With r2SCAN, we obtain for Ce2ThO6 [Immm] a mean atomic volume of 13.8 Å3/atom.

Calculations on AlAuSr [P-6m2] with r2SCAN yield a calculated density of 6.66 g/cm³, a decomposition energy ΔEd (compound minus competing phases) of 48 meV/atom, a cohesive energy per atom of 3.57 eV per atom and a total DOS at the Fermi energy of 0.58 per eV per atom.

Calculations on IrNiGe2(010) [Pmc2_1] (NM calculation) with r²SCAN+rVV10 yield a specific surface energy of 2.05 J m-2.

Calculations on Cd3Cs2S5 [C2] with r²SCANh yield a mean atomic volume of 30.5 Å3/atom.

With r2SCAN, we obtain for LiZr3Zn4 [Im-3m] a mean atomic volume of 17.9 Å3/atom.

Calculations on Sc6Ti21C26 [R-3m] with r2SCAN yield a formation enthalpy of -0.84 eV per atom.

With r²SCAN+rVV10, we obtain for In4Zn5As4Te5 [Imm2] a modulus of rigidity of 26 GPa and an E of 68 GPa.

With r2SCAN, we obtain for Ta8Ir8Sr3Ba12KO48 [F-43m] a bulk modulus of 191 GPa.